compound; symmetry; theory; G [GPa]; Young's modulus E [GPa]
EuAuSi; P-6m2, hexagonal; DFT (r2SCAN); 33; 86